Computed values

[DFT-r2SCAN] MnCo₃Se₄ (space group P-43m, #215), neutral manganese antisite on the cobalt site (Mn_Co), calculated in a cell of 32 atoms: DOS within ~0.4 eV of E_F = 0.628 states/eV per atom, spin polarization near the Fermi level = -4.02 %, net μ_spin per cell = 53.4 Bohr magnetons, largest single-site spin moment (m_max) = 4.458 Bohr magnetons
[rVV10] Pt5S4Se6 (space group P-3m1), neutral Se vacancy (site 3 of 3), 60-atom cell: DOS within ~0.4 eV of E_F = 0.261 states/eV per atom
[DFT-HSE06] ZrTa₃Ir₄Si₄ (space group Pm, #6), substitutional molybdenum impurity at the tantalum site (Mo_Ta) (next to 6 Ir, 5 Si and 4 Ta), 1 of 6 replaced: DOS within ~0.4 eV of E_F = 0.246 states/eV per atom
[DFT-r2SCAN] anti-CdI2-type Ti2O (space group P-3m1), F substituting for O, 1 in 9: DOS within ~0.4 eV of E_F = 0.407 states/eV per atom
[DFT-PBEsol] Zr₂Ti₅NiSi₈ (space group Pm, #6), neutral oxygen interstitial (Oᵢ), calculated in a cell of 32 atoms: DOS within ~0.4 eV of E_F = 0.473 states/eV per atom
[SCAN+rVV10] CoPt3Ni2Si6 (space group P4mm), Fe substituting for Ni (site 1 of 2), 1 in 8: DOS within ~0.4 eV of E_F = 0.267 states/eV per atom
[DFT-r2SCAN] Zr₂CuSi₄ (space group Cmcm, #63), substitutional hafnium impurity at the zirconium site (Hf_Zr) (10-fold site), Hf doping level: 25%: DOS within ~0.4 eV of E_F = 0.259 states/eV per atom
[DFT-PBEsol] CrIr₇ (space group Fm-3m, #225), substitutional palladium impurity at the iridium site (Pd_Ir) (next to 12 Ir), 1 of 28 replaced: DOS within ~0.4 eV of E_F = 0.870 states/eV per atom, spin polarization near the Fermi level = 12.63 %, largest single-site spin moment (m_max) = 1.837 Bohr magnetons
[DFT-HSE06] SrCaGaSi (space group Amm2, #38), substitutional sodium impurity at the calcium site (Na_Ca), 1 of 7 replaced: DOS within ~0.4 eV of E_F = 0.289 states/eV per atom
[GFN1-xTB (tight binding)] PtSnNb2S8, neutral S vacancy (site 1 of 8) in a sheet, 36-atom cell: DOS within ~0.4 eV of E_F = 0.485 states/eV per atom
[DFT-PBEsol] SrPtZn (space group P4/nmm): DOS within ~0.4 eV of E_F = 0.374 states/eV per atom
[vdW-DF] Sr₃Ta₂O₇ (space group I4/mmm, #139), substitutional niobium impurity at the tantalum site (Nb_Ta), 1 of 4 replaced: DOS within ~0.4 eV of E_F = 0.229 states/eV per atom